Fm-3m Al(110)/Pn-3m SiC2N4(110) interface by r2SCAN+rVV10 → shortest interfacial contact distance 1.96 Å, interface dipole Δ 0.00 eV
P6_3/mmc CrSb(10-11)/Fm-3m HfN(100) interface by r2SCAN+rVV10 → work of separation per unit area 2.10 J/m2, shortest interfacial contact distance 2.03 Å, ΔΦ (film relative to the substrate) 1.37 eV
amorphous HfSiO4 with a crystalline HfTiC2 metal gate, with 4.5 interfacial O atoms per nm² by r²SCAN (remark: a learned potential made the glass; this method failed its lab check) → WF_eff 4.080 eV
P-6m2 TaN(10-10) on R-3m KTbS2(10-14) by r2SCAN+rVV10 (remark: this method failed a lab check: work of separation) → work of separation per unit area 0.76 J/m2
amorphous La0.5Ti0.5O1.07N0.46 on top of GaN by dielectric-dependent PBE0 (remark: a learned potential made the glass) → calculated energy gap of the insulator 3.815 eV
P6_3/m Nb3Te4(10-10) on top of Fm-3m K2Pt(110) by r2SCAN+rVV10 with HSE06 band edges (remark: this method failed a lab check: a barrier's change between two metals on one substrate) → barrier height Φ_Bn 0.50 eV, barrier height Φ_Bp 1.32 eV
Fm-3m TbTe(100) on top of Fm-3m CaS(100) by r2SCAN+rVV10 with HSE06 band edges (remark: this method failed a lab check: a barrier's change between two metals on one substrate; 4f levels left out) → barrier height Φ_Bn 0.47 eV, barrier height Φ_Bp 2.93 eV
Bi(0001) on top of B-terminated ScB2(11−21) by r2SCAN+rVV10 → interface separation energy 0.98 J/m2, W_ad (capped at 2γ_metal) 0.62 J/m2, Young contact angle θ_Y 0 deg, interlayer distance at the interface 2.07 Å